Calculated properties

r²SCAN predicts that Os on Si's site in α-quartz SiO2 [P3221] (net spin 2 μB at charge +2 and 1 μB at charge +1) (remark: the spin is unsure; from an extrapolated curve; such values missed their lab check) has a relaxation energy (charge +2, from the geometry of charge +1) of 1.15 eV and a Huang Rhys factor (charge +2, from the geometry of charge +1) of 39. HISS gives As on O's site in monoclinic HfO2 [P21/c] (on the O site with 4 Hf neighbours at a mean 2.20 Å, net spin 0 μB at charge +5 and 1 μB at charge +4, in a metastable form at charge +5) (remark: it has rearranged away from the named sites; one charge is never the lowest (negative U); an unsure charge correction; such values missed their lab check) a relaxation energy (charge +5, from the geometry of charge +4) of 1.83 eV, a Huang Rhys factor (charge +5, from the geometry of charge +4) of 63, an effective phonon energy (charge +5, along the +5/+4 configuration coordinate) of 26 meV, a relaxation energy (charge +4, from the geometry of charge +5) of 3.12 eV, a Huang Rhys factor (charge +4, from the geometry of charge +5) of 120 and an effective phonon energy (charge +4, along the +5/+4 configuration coordinate) of 24 meV.